C₆CdI₂ in R3̄m, No. 166 by r²SCAN+rVV10 -> volumetric mass density 4.38 g cm⁻³, energy relative to competing phases 11 meV/atom, E_coh 5.84 eV atom⁻¹, total DOS at the Fermi energy 0.00 per eV per atom